Simulation summary

ferrous niobate [Pbcn] | DFT-r2SCAN | density 5.47 g/cm3 | ΔE vs. competing phases -19 meV per atom | energy of cohesion 6.43 eV atom⁻¹